Computed values

When V2BC in Cmcm is calculated with Meep, on r²SCAN, the dense L/S contrast of the mask is 93.6 % and the best focus (BF) difference between two pitches on the photomask is 6.5 nm.